Computed values

Crystal & Symmetry & System & Theory & Remark & Result \\
\hline
c-Si & - & selenium-selenium pair (Se_Si–Se_Si), N↑ − N↓ equivalent to 0 μB at q = +2 and 1 μB at q = +1 & r²SCAN & from an extrapolated curve; such barriers missed their lab check, and real ones can be far lower & classical capture barrier from the configuration-coordinate curves (electron capture at charge +2) 2.26 eV \\
GeRhTa & Pnma, orthorhombic & relaxed using the r2SCAN functional, b the shortest axis and c the longest & PBEsol + Boltzmann transport with a constant mean free path & the same calculation in r2SCAN missed its lab check; the mean Hall coefficient's sign depends on the scattering that is assumed & ordinary weak-field Hall coefficient at 295 K (negative if electron-like) (field along a) 20.2 ×10⁻¹⁰ m³/C; ordinary weak-field Hall coefficient at 295 K (negative if electron-like) (field along b) 20.1 ×10⁻¹⁰ m³/C; ordinary weak-field Hall coefficient at 295 K (negative if electron-like) (field along c) -3.93 ×10⁻¹⁰ m³/C; ordinary weak-field Hall coefficient at 295 K (negative if electron-like) (averaged over directions) 12.1 ×10⁻¹⁰ m³/C \\
amorphous In-Ga-Zn-O (In:Ga:Zn = 2:2:1) & - & Ga atom (bonded to 5 O; 3.82 Å from the defect) at interstitial H (charge -1; as a hydroxyl; nearest metals Zn at 2.4 Å, Ga at 2.5 Å, In at 2.5 Å, In at 3.0 Å and Ga at 3.2 Å) & r²SCAN & not checked against measurements; a learned potential made the glass; it may ionize in a larger cell; metals trap two of the electrons, and in HSE06 such forms are almost never as stable as charge +1; without the cell's charged background, about 0.2 eV higher per unit of positive charge; with the core hole its sign may differ & initial-state Ga 1s binding-energy shift (relative to its element's mean in the defect-free film) 0.02 eV; initial-state Ga 1s binding-energy shift (relative to the same atom without the defect) -0.17 eV \\
solid Co(C15H21Si) (C15H21Si has SMILES CC1=C(C)C(C[Si](C)(C)c2ccc[cH-]2)=C1C) & - & P-1 molecular crystal with 4 formula units in the primitive unit cell & rev-vdW-DF2 & this method missed its lab check on differences between like compounds; this functional's sublimation energies depend on the pseudopotentials & static sublimation energy (no vibrations) 100.9 kJ/mol; sublimation enthalpy at 298 K (estimated as the static energy minus 2RT) 96.0 kJ/mol; energy to separate the crystal into unrelaxed molecules 103.1 kJ/mol; energy change of a free molecule on relaxing from its shape in the crystal -2.2 kJ/mol \\